Calculated properties

With r2SCAN, we obtain for the (001) face of CoNiAl₂ (space group P4/mmm) (terminated by half a plane of Ni over Al) a surface energy of 2.61 J/m^2.
With r2SCAN, we obtain for the (110) face of VMnFeSi (space group F-43m) (terminated by VMnFeSi over VMnFeSi) a surface energy of 3.22 J/m^2.